DFT-HSE06 run on ZnGaInO4 (P2/m), defect pair of magnesium incorporated on the zinc sublattice and interstitial oxygen (Mg_Zn–O_i), with its cations ordered, in its lowest form at each charge (remark: the pair may not be bound; not checked against measurements) finished: defect relaxation volume for q = 0 = 8.2 Å3, formation energy sensitivity to equibiaxial tensile strain in the (001) plane for the defect with charge 0, ∂E_form/∂ε = -123 meV/%, formation energy change per unit tensile strain under [100] uniaxial stress, defect charge 0 = -52 meV/%
rev-vdW-DF2 run on α-cristobalite SiO2(101) with a single-silanol density of 4.9 nm⁻², band of the bend of OH bonded to Si (mixed with the Si-O stretch of OH bonded to Si; motion of the slab's own bonds; the highest in wavenumber of 3 such; one mode per cell) at the reacting site after the step Hf-O-H* + ZrCl4 → Hf-O-ZrCl3* + HCl (earlier: HfCl4 binds at O-H and loses Cl as HCl, then H2O replaces the grafted group's Cl with OH, releasing HCl (three times)), 1.6 nm² cell (remark: such values missed their lab check in r2SCAN+rVV10; the product may have lower forms) finished: harmonic wavenumber = 983 1/cm